Calculated properties

We ran r2SCAN+rVV10 on Cu2CdSiSe2S2 in C2 and found that its volume per atom is 20.4 Å³/atom. We ran r2SCAN+U on La3NiAlO7 in P63 and found that its enthalpy of formation is -3.29 eV atom⁻¹. When SrBi$_{2}$O$_{4}$ in C2/m is calculated with HSE, the calculated VBM–CBM gap is 3.99 eV. When Mg5Ag4Ga2 in Pbam is calculated with r²SCAN, the volume per atom is 18.2 Å³/atom. When Hf$_{8}$C$_{3}$N$_{4}$ in C2/m is calculated with HSE, the calculated VBM–CBM gap is 0.00 eV. When Ba$_{4}$Nb$_{9}$O$_{16}$ in I4/mmm is calculated with r²SCAN, the enthalpy of formation is -2.76 eV atom⁻¹. We ran r2SCAN+rVV10, against HSE06's band edges on interstitial H in Ca2BiI in R-3m and found that its donor depth below E$_{c}$ is 1.13 eV, its defect acceptor level above the valence band edge is 0.45 eV, its deepest defect level measured from the nearest band edge is 0.45 eV and its formation energy of H_i⁺ at the VBM is 0.95 eV. When Nb$_{2}$CoAl$_{3}$ in Cmcm is calculated with r²SCAN, the volume per atom is 14.8 Å³/atom.